First-principles data

## Ge1 N2 Sr1 (I-42d)
AFQMC results
cohesive energy: 4.559 eV/atom

## B3 magnesia
AFQMC results
cohesive energy: 5.026 eV/atom
expt.: MgO (Fm-3m): cohesive energy 238.9 kcal/mol (enthalpy of atomisation at 298 K)

## Sr2SeH2 (I4/mmm)
AFQMC results
cohesive energy: 3.413 eV/atom

## GaB4P4Sb (I-4)
AFQMC results
cohesive energy: 4.639 eV/atom

## lithium zinc phosphate (LiZnPO4) (I-4)
AFQMC results
cohesive energy: 4.863 eV/atom

## tetrachloromethane (CCl4) (I-42m)
AFQMC results
cohesive energy: 2.851 eV/atom

## Cs1 K1 Na1 Rb1 S2 (Pmm2)
AFQMC results
cohesive energy: 2.796 eV/atom

## aluminum monoselenide (AlSe) (R-3m)
AFQMC results
cohesive energy: 3.973 eV/atom

## Ag1 Ga1 Ge1 O4 (I-4)
AFQMC results
cohesive energy: 4.548 eV/atom

## Ca1 F2 S1 Sr1 (I4mm), 1/1 superlattice
AFQMC results
cohesive energy: 5.069 eV/atom

## Ca1 Cl1 I1 (P3m1)
AFQMC results
cohesive energy: 3.801 eV/atom

## sodium hydrogen sulfide (NaHS) (P21/m)
AFQMC results
cohesive energy: 2.991 eV/atom

## Ba2 Br1 H3 (P-3m1)
AFQMC results
cohesive energy: 3.184 eV/atom

## Ba1 Ca2 P1 Sb1 (P4mm)
AFQMC results
cohesive energy: 3.554 eV/atom

## cadmium orthosilicate (Cd2SiO4) (I4/mmm)
AFQMC results
cohesive energy: 4.382 eV/atom

## Al2 N4 Sn1 Zn1 (I-42m)
AFQMC results
cohesive energy: 4.756 eV/atom